[DD-PBE0 on HSE06 geometries] gallium nitride (GaN), nitrogen-site vacancy adjacent to iron at the gallium position, charge +2, spin 2, about Cs symmetry, nucleus: Ga with 4 N at 1.92 to 1.95 Å, 3.24 Å from the atom with the most spin: Voronoi spin population of the atom = 0.009 electrons
[r2SCAN on HSE06 geometries] alpha-quartz silica, interstitial oxygen adjacent to a hydrogen interstitial, charge 0, spin 1/2, about C1 symmetry, nucleus: Si with 4 O at 1.59 to 1.63 Å, 3.14 Å from the atom with the most spin: Voronoi spin population of the atom = 0.001 electrons
[DFT-HSE06] silicon (Si), substitutional nitrogen atom adjacent to a substitutional gold atom, charge +1, spin 1/2, about C1 symmetry, nucleus: Si with 4 Si at 2.35 to 2.36 Å, 7.84 Å from the atom with the most spin: Voronoi spin population of the atom = 0.031 electrons, s-projected spin magnetization within the atom's PAW sphere = 0.002 electrons, p-orbital spin population in the atom's PAW sphere = 0.012 electrons, d-projected spin magnetization within the atom's PAW sphere = 0.001 electrons
[r2SCAN on HSE06 geometries] monoclinic HfO2 (space group P21/c), Mo on Hf's site, charge 0, spin 1, about C1 symmetry, nucleus: Hf with 7 O at 2.04 to 2.24 Å, 3.41 Å from the atom with the most spin: Voronoi spin population of the atom = 0.002 electrons
[r2SCAN on HSE06 geometries] 4H-silicon carbide (space group P6_3mc), hydrogen interstitial adjacent to magnesium at the silicon position, 4H polytype, charge 0, spin 1/2, on the quasi-cubic site of Si, about C1 symmetry, nucleus: Si with 4 C at 1.86 to 1.91 Å, 1.87 Å from the atom with the most spin: Voronoi spin population of the atom = 0.002 electrons
[r2SCAN on HSE06 geometries] beta-silicon nitride, oxygen at the nitrogen position adjacent to carbon at the silicon position, charge -2, spin 1/2, on the N site with 3 Si at a mean 1.74 Å, about C1 symmetry, nucleus: Si with 4 N at 1.71 to 1.74 Å, 2.51 Å from the atom with the most spin: Voronoi spin population of the atom = 0.023 electrons
[r2SCAN on HSE06 geometries] monoclinic IGZO (InGaZnO4) (space group P2/m), fluorine interstitial, Ga and Zn ordered in rows, charge +2, spin 3/2, about Cs symmetry, nucleus: In with 6 O at 2.14 to 2.25 Å, 6.61 Å from the atom with the most spin, mean of 2 alike: Voronoi spin population of the atom = -0.001 electrons